TiN (100), bare, MoCl5 adsorbed on a full inhibitor layer of 1,3-diisopropylimidazol-2-ylidene (bound by IiPr → C9H15N2* + ½ H2; 1.7 per nm²), 1.78 nm² supercell by transition-state theory on optB88-vdW//r2SCAN+rVV10 (remark: not checked against measurements; its electronic state is in doubt; with estimated vibrations) => Arrhenius activation energy of molecular desorption (400 °C) 3.61 eV, log10 of the rate constant of molecular desorption in s⁻¹ (250 °C) -16.1, log10 of the rate constant of molecular desorption in s⁻¹ (400 °C) -8.3, log10 of the rate constant of molecular desorption in s⁻¹ (550 °C) -3.4
clean (100) facet of Cu, tricarbonyl(trimethylenemethane)ruthenium adsorbed on a full inhibitor layer of aniline (bound by aniline → C6H6N* + ½ H2; 3.9 per nm²), less one molecule per cell,, 1.01 nm² supercell by transition-state theory on r2SCAN+rVV10 (remark: not checked against measurements; with estimated vibrations) => Arrhenius activation energy of molecular desorption (250 °C) 0.54 eV, log10 of the prefactor of molecular desorption in s⁻¹ (250 °C) 17.6, log10 of the rate constant of molecular desorption in s⁻¹ (150 °C) 11.0, log10 of the rate constant of molecular desorption in s⁻¹ (250 °C) 12.3
bare Ru(0001), TiBr4 adsorbed on a full inhibitor layer of (dimethylamino)trimethylsilane (bound by SiMe3(NMe2) → SiC5H14N* + ½ H2; 1.9 per nm²), 1.57 nm² cell by rev-vdW-DF2//r2SCAN+rVV10 (remark: not checked against measurements; it binds more strongly between the inhibitors; the adsorbed precursor is ionized, so this holds only at about one per cell) => molecular adsorption energy (negative if bound) -0.64 eV
OH-covered wurtzite CoO(0001) (5.7 bridging OH/nm²) as a model for the native oxide on Co, reaction O-[C6H11]* + MoO2Cl2 → O-MoOCl2(O[C6H11])* at a full inhibitor layer of 3-hexyne (bound by hexyne + H* → C6H11*; 2.8 per nm²), less one molecule per cell,, surface cell area 1.40 nm², p = 10 Pa by transition-state theory on HSE06-D3(BJ)//r2SCAN+rVV10 (remark: not checked against measurements; an unconfirmed saddle; its electronic state is in doubt; with estimated vibrations) => log10 of the rate constant of the reaction from the adsorbed state in s⁻¹ (400 °C) -5.9
clean (110) facet of W, reaction SiH3(NSi2H6) → SiH3(NSi2H6)* (between the inhibitors) at a full inhibitor layer of aniline (bound by aniline → C6H6N* + ½ H2; 2.7 per nm²), 1.48 nm² supercell by rev-vdW-DF2//r2SCAN+rVV10 (remark: not checked against measurements; the inhibitors move aside, over an unknown barrier; the top may be a constrained point on the way into the layer) => transition-state energy (relative to the separated reactants) -0.29 eV, activation barrier (from the adsorbed state) 0.32 eV
Mo(110) surface covered by half a monolayer of oxygen on triply coordinated sites in a (2×1) pattern, reaction MoO2Cl2 → MoOCl2* + O* at a full inhibitor layer of aniline (bound by aniline → C6H6N* + ½ H2; 3.9 per nm²), 1.82 nm² supercell by rev-vdW-DF2//r2SCAN+rVV10 (remark: not checked against measurements) => reaction energy (from the separated reactants to the adsorbed products) 0.05 eV
amorphous MoO3, OH coverage 4.1 nm⁻² (native MoOx model), reaction Ru(EtCp)2 → C14H17Ru* + H* (by C-H scission; Ru(EtCp)2 = bis(ethylcyclopentadienyl)ruthenium) at a full inhibitor layer of (dimethylamino)trimethylsilane (bound by SiMe3(NMe2) + H* → SiC3H9* + C2H7N; 2.7 per nm²), less one molecule per cell,, 1.46 nm² supercell by r2SCAN+rVV10 (remark: not checked against measurements; a surface atom is drawn up, over an unknown barrier; one patch of a glass that a learned potential made) => reaction energy (from the separated reactants to the adsorbed products) -0.19 eV
amorphous Al2O3 surface with an OH density of 7.2 nm⁻², MoCl5 adsorbed on a full inhibitor layer of phenylphosphonic acid (bound by PhPO3H2 + OH* → PC6H6O3* + H2O; 3.6 per nm²), 1.11 nm² supercell by transition-state theory on rev-vdW-DF2//r2SCAN+rVV10 (remark: not checked against measurements; one patch of a glass that a learned potential made; the slab has a lower form; with estimated vibrations) => Arrhenius activation energy of molecular desorption (400 °C) 0.69 eV, log10 of the rate constant of molecular desorption in s⁻¹ (250 °C) 9.9, log10 of the rate constant of molecular desorption in s⁻¹ (400 °C) 11.4, log10 of the rate constant of molecular desorption in s⁻¹ (550 °C) 12.3
amorphous SiO2 surface with an OH density of 4.1 nm⁻², reaction O-[C3H9Si]* + TiBr4 → O-TiBr3* + [C3H9Si]Br at a full inhibitor layer of (dimethylamino)trimethylsilane (bound by SiMe3(NMe2) + H* → SiC3H9* + C2H7N; 2.8 per nm²), less one molecule per cell,, 1.45 nm² supercell by HSE06-D3(BJ)//r2SCAN+rVV10 (remark: not checked against measurements; one patch of a glass that a learned potential made; the slab has a lower form) => transition-state energy (relative to the separated reactants) 1.37 eV, activation barrier (from the adsorbed state) 2.10 eV, reaction energy (from the separated reactants to the adsorbed products) -0.12 eV, reaction energy (from the separated reactants to the separated products) 0.04 eV
amorphous Si3N4 with 4.3 NH2 and 4.3 NH per nm², bis(acetylacetonato)dicarbonylruthenium adsorbed, 2.33 nm² cell, gas at 10 Pa by transition-state theory on rev-vdW-DF2//r2SCAN+rVV10 (remark: not checked against measurements; one patch of a glass that a learned potential made; the slab has a lower form) => log10 of the equilibrium fractional coverage by the intact molecule, ignoring reactions (250 °C) -8.2
amorphous HfO2 surface with an OH density of 6.7 nm⁻², reaction O-[C3H9Si]* + InMe3 → O-InMe2* + [C3H9Si]Me (InMe3 = trimethylindium) at a full inhibitor layer of (dimethylamino)trimethylsilane (bound by SiMe3(NMe2) + H* → SiC3H9* + C2H7N; 2.5 per nm²), 1.19 nm² supercell by r2SCAN+rVV10 (remark: not checked against measurements; from a constrained structure, not a true saddle; one patch of a glass that a learned potential made) => transition-state energy (relative to the separated reactants) 0.97 eV, activation barrier (from the adsorbed state) 1.73 eV
disordered RuO2 layer on Ru(0001), with 3.8 OH per nm² (a model of ruthenium's native oxide), tetrakis(dimethylamido)molybdenum adsorbed, 1.57 nm² cell by rev-vdW-DF2//r2SCAN+rVV10 (remark: not checked against measurements; includes a change of the surface's moments; includes a rearrangement of the surface; its electronic state is in doubt; one patch of a glass that a learned potential made) => molecular adsorption energy (negative if bound) -3.18 eV
OH-terminated a-WO3 (4.1 OH/nm²) as a model for tungsten native oxide, HfCl4 adsorbed on a full inhibitor layer of butylphosphonic acid (bound by BuPO3H2 + OH* → PC4H10O3* + H2O; 1.4 per nm²), 1.46 nm² supercell by transition-state theory on rev-vdW-DF2//r2SCAN+rVV10 (remark: not checked against measurements; one patch of a glass that a learned potential made; the adsorbed precursor has a lower state, perhaps behind a barrier; with estimated vibrations) => Arrhenius activation energy of molecular desorption (250 °C) 0.90 eV, log10 of the rate constant of molecular desorption in s⁻¹ (150 °C) 6.7, log10 of the rate constant of molecular desorption in s⁻¹ (250 °C) 8.8, log10 of the rate constant of molecular desorption in s⁻¹ (350 °C) 10.1
amorphous TiO2 with 4.1 OH per nm², carrying the product of O-H* + RuCp2 → O-Ru(C5H5)* + CpH, H2 adsorbed, 1.46 nm² cell by r2SCAN+rVV10 (remark: includes a rearrangement of the surface; one patch of a glass that a learned potential made) => change in the cell's dipole moment on adsorption (positive if its positive end points outward) 0.29 e Å, zero-point correction to the adsorption energy 0.15 eV, harmonic entropy of adsorption (250 °C, 1 bar) -123 J/(mol K)
bare Ru(0001) vs. bare amorphous Al2O3, initial uptake of tricarbonyl(trimethylenemethane)ruthenium with no inhibitor, 10 Pa precursor partial pressure by transition-state theory on r2SCAN+rVV10 (no better than guessing on published processes) (remark: this method missed its lab check on sticking probabilities; first steps on ideal surfaces, not a film's selectivity; one patch of a glass that a learned potential made; the limits are for a further step that takes 1 s or no time; this approach missed its lab check on selectivity; uptake on Ru(0001) may be too high) => lower limit of log10 of the uptake rate on Ru(0001) over that on bare Al2O3 (150 °C) 0.0, lower limit of log10 of the uptake rate on Ru(0001) over that on bare Al2O3 (250 °C) 0.3, lower limit of log10 of the uptake rate on Ru(0001) over that on bare Al2O3 (350 °C) 0.9, upper limit of log10 of the uptake rate on Ru(0001) over that on bare Al2O3 (150 °C) 4.6, upper limit of log10 of the uptake rate on Ru(0001) over that on bare Al2O3 (250 °C) 4.4, upper limit of log10 of the uptake rate on Ru(0001) over that on bare Al2O3 (350 °C) 4.2
clean (111) facet of Rh, reaction Ru(EtCp)2 → Ru(EtCp)* + EtCp* (Ru(EtCp)2 = bis(ethylcyclopentadienyl)ruthenium) at a full inhibitor layer of aniline (bound by aniline → C6H6N* + ½ H2; 3.0 per nm²), 0.99 nm² supercell by optB88-vdW//r2SCAN+rVV10 (remark: not checked against measurements; an unconfirmed saddle; its electronic state is in doubt; r2SCAN+rVV10's magnetism here may be an artefact; the inhibitors move aside, over an unknown barrier) => transition-state energy (relative to the separated reactants) 2.52 eV, shift of the transition-state energy by the inhibitor (inhibited less uninhibited surface, each at its best site) 4.66 eV